Simulation summary

DFT (r2SCAN) gives a Zn atom (bonded to 4 O; 3.67 Å from the defect) at interstitial H (charge -1; as H on metal; nearest metals Ga at 1.7 Å, Zn at 1.9 Å, Ga at 2.4 Å, Ga at 2.6 Å and Ga at 3.2 Å) in a-InGaZnO4 (cooling rate 3 K/ps) (remark: not checked against measurements; a learned potential made the glass; usually not the lowest form at this charge; without the cell's charged background, about 0.2 eV higher per unit of positive charge; with the core hole its sign may differ) an initial-state chemical shift of the Zn 1s binding energy from its mean in the defect-free film of -0.13 eV and a change in the atom's initial-state Zn 1s binding energy on introducing the defect of -0.03 eV.